Simulation summary

PBEsol ΔSCF on r2SCAN+rVV10 geometries gives an S atom (bonded to H and C, and to Ru of the surface; donating an H bond to O) of intact adsorbed PhSH on (2×2)-O_hcp/Ru(0001) at θ_O = 0.25 (coverage 0.99 × 10¹⁴ cm⁻²) (remark: its lab check passed, but had no case like this; at best metastable, as a reacted form is lower) a S 2p3/2 core-level binding energy relative to EF (calibrated against one experimental peak) of 163.51 eV.
RPBE ΔSCF on r2SCAN+rVV10 geometries predicts that an S atom (bonded to H and C, and to 2 Mo of the surface) of intact adsorbed BuSH on bare Mo(110) (coverage 0.89 per nm²) (remark: its lab check passed, but had no case like this; at best metastable, as a reacted form is lower) has a S 2p3/2 core-level binding energy relative to EF (calibrated against one experimental peak) of 163.98 eV.
PBEsol ΔSCF on r2SCAN+rVV10 geometries gives an S atom (in a molecule with no bond to the surface; bonded to H and C; accepting an H bond from O) of intact adsorbed BuSH on α-cristobalite SiO2(101) surface with 4.9 single silanol groups per nm² (coverage 0.61 × 10¹⁴ cm⁻²) (remark: its lab check passed, but had no case like this) a S 2p3/2 core-electron binding energy (CEBE) from the adsorbate-free substrate's vacuum level on a scale anchored to one measured line of 169.00 eV.
RPBE ΔSCF on r2SCAN+rVV10 geometries gives an S atom (in F3S; bonded to 3 F, and to 3 Ir of the surface) of reacted SF4 (split into F3S (on Ir) and F (on Ir)) on adsorbate-free Ir (111) facet (coverage 0.98 × 10¹⁴ cm⁻²) (remark: its lab check passed, but had no case like this; other products may be lower) a S 2p3/2 core-level binding energy relative to EF (calibrated against one experimental peak) of 166.05 eV.
PBEsol ΔSCF on r2SCAN+rVV10 geometries predicts that an S atom (bonded to 2 H, and to Cu of the surface) of intact adsorbed H2S on adsorbate-free Cu (111) facet (coverage 1.14 × 10¹⁴ cm⁻²) has a S 2p3/2 core-level binding energy relative to EF (calibrated against one experimental peak) of 163.92 eV.
r2SCAN ΔSCF on r2SCAN+rVV10 geometries predicts that an S atom (bonded to H and C, and to Hf of the surface) of intact adsorbed HexSH on amorphous HfO2 with 6.7 OH groups/nm² (coverage 0.84 × 10¹⁴ cm⁻²) (remark: its lab check passed, but had no case like this; one small patch, and a learned potential made the glass) has a S 2p3/2 core-electron binding energy (CEBE) from the adsorbate-free substrate's vacuum level on a scale anchored to one measured line of 168.08 eV.
RPBE ΔSCF on r2SCAN+rVV10 geometries gives an S atom (bonded to 2 C, and to W of the surface) of intact adsorbed thiophene on adsorbate-free W (110) facet (coverage 0.88 × 10¹⁴ cm⁻²) (remark: its lab check passed, but had no case like this; at best metastable, as a reacted form is lower) a S 2p3/2 core-level binding energy relative to EF (calibrated against one experimental peak) of 163.31 eV.